Calculated properties

crystal  symmetry  system  method  remark  average electron effective mass [m_e]
MgHgZn2S4  I-42m  -  r²SCAN  -  0.21
C16H24B2P2  P-1, no. 2  at 0.5 GPa  HISS  -  2.01
C11H12FIN4O3  P1, no. 1  -  HSE06+D3  -  1.85
Ba6K3SbAs2O3  C2/m, no. 12  -  HLE16  -  0.32
He (helium)  Fm-3m, no. 225  -  r2SCAN+D3(BJ)  doubtful: two programs disagree under rVV10  2.13
ScKFr2Cl6  Fm-3m, no. 225  -  r²SCAN  doubtful  2.69
C20H16Br2  P-1  +1.6% biaxial strain in the (001) plane  r2SCAN+D3(BJ)  doubtful  1.63
SrLa2Nb2O9  I4/mmm  -  PBEsol  -  0.41